Computed values

crystal, system, method, remark, C_Q(²H) [MHz], ηQ
amorphous InGaZnO4 (cooled at 3 K/ps), "H atom (of a hydroxyl; nearest O at 1.001 and 1.71 Å; its O has Zn at 2.00 Å (which has 5 O), Zn at 2.05 Å (4 O), In at 2.21 Å (5 O)) at interstitial H (charge +1; as a hydroxyl; nearest metals Zn at 2.4 Å, Zn at 2.4 Å, In at 2.5 Å, Ga at 2.6 Å and Ga at 2.9 Å)", LAK on r2SCAN geometries, "such values missed their lab check, which had only other elements; a learned potential made the glass; includes a lasting rearrangement of the glass", 0.187, 0.08